Task: estimate the PET-OMat-S (machine-learned potential) result for Al3NAs2 in I-4m2.
Answer: K0 91 GPa

Task: estimate the DFT (PBE) result for α-Ge.
Answer: K0 60 GPa
Experimentally, it has a bulk modulus of 77.2 GPa (diamond, 298 K).

Q: What does DFT (PBEsol) give for L12 Au3Ag?
A: The K0 is 161 GPa.

Q: What does DFT (PBEsol) give for B3 MgO?
A: The K0 is 122 GPa.
Measurements on MgO (Fm-3m) find a bulk modulus of 160.3 GPa (isothermal).